Simulation summary

Within QSGW with the vertex, LaTiTaO6 (P312) is found to have a band gap by QSGW with the vertex of 6.19 eV and a least direct gap by QSGW with the vertex of 6.27 eV.